In2Sc3P3N2 (C2/m); r2SCAN+D3(BJ) (remark: doubtful: the cell and its end members may not have kept one structure); enthalpy of mixing ΔH_mix from the C2/m end members In2Sc3N5 and In2Sc3P5: 190.5 meV/atom
In2Sc3P4N (Cm); HSE12s (remark: doubtful: it includes the strain energy of another functional's geometry); enthalpy of mixing ΔH_mix from the C2/m end members In2Sc3N5 and In2Sc3P5: 95.36 meV/atom
In2Sc3P2N3 (C2/m); PET-OMAD-S (machine-learned potential) (remark: doubtful: the cell and its end members may not have kept one structure); enthalpy of mixing ΔH_mix from the C2/m end members In2Sc3N5 and In2Sc3P5: 196.1 meV/atom